DFT-HSE06 run on CoPd2In2 (space group P3m1) finished: calculated band gap = 0.00 eV
PBEsol+SOC run on VAu (space group P4/nmm, no. 129), same cell size and shape as TiAu finished: calculated band gap = 0.00 eV